r²SCAN+rVV10 predicts that Pb5Bi2Te8 (P-3m1) has a volume per atom of 34.4 Å³/atom.